First-principles data

rhombohedral zinc tin phosphide (ZnSnP<sub>2</sub>) in R3m, no. 160
functional: AM05
remark: doubtful: it includes the strain energy of another functional's geometry
formation energy per atom: -0.13 eV/atom
experiment: ZnSnP2 (I-42d): formation enthalpy = -86.6 kJ/mol

Ir4PtAl5 in P4/mmm
functional: DFT (r2SCAN)
formation energy per atom: -1.02 eV/atom

HfTiMnAu in P4mm
functional: DFT (PBEsol)
formation energy per atom: -0.38 eV/atom

trigonal In<sub>2</sub>Al<sub>4</sub>N<sub>5</sub>P in P3m1, no. 156
functional: DFT (r2SCAN)
formation energy per atom: -0.81 eV/atom

orthorhombic Ca<sub>2</sub>AlNO<sub>2</sub> in Cmc2<sub>1</sub>, no. 36
functional: SevenNet-l3i5 (machine-learned potential)
formation energy per atom: -2.30 eV/atom

tetragonal palladium monogermanide (PdGe) in P4/nmm, no. 129
functional: hybrid DFT (HSE06)
formation energy per atom: -0.52 eV/atom

triclinic strontium silver bromide (SrAgBr<sub>6</sub>) in P-1, no. 2
functional: hybrid DFT (HSE06)
formation energy per atom: -0.98 eV/atom

rhombohedral barium tantalum oxide (Ba<sub>3</sub>Ta<sub>2</sub>O<sub>8</sub>) in R-3m, no. 166
functional: DFT (PBEsol)
formation energy per atom: -3.02 eV/atom